DFT results

| crystal | symmetry | system | theory | vibrational energy ħω of Ar in the fixed host (lowest of three modes) [meV] | vibrational energy ħω of Ar in the fixed host (middle of three modes) [meV] | vibrational energy ħω of Ar in the fixed host (highest of three modes) [meV] |
|---|---|---|---|---|---|---|
| TiSi2 | Fddd | one Ar atom captured by the Si monovacancy, Ar next to 5 Ti and 9 Si | DFT-r2SCAN | 23 | 27 | 27 |
| Ir | Fm-3m | interstitial Ar, most stable site, Ar next to 4 Ir | DFT-r2SCAN | 52 | 52 | 52 |